Simulation summary

GdRu2Si (No. 63) was studied in r²SCAN, where its G-modulus equals 52 GPa and its Young's modulus equals 141 GPa.

Within r²SCAN+U, YFe2O5 (P21/c) is found to have a G-modulus of 74 GPa and a Young's modulus of 194 GPa.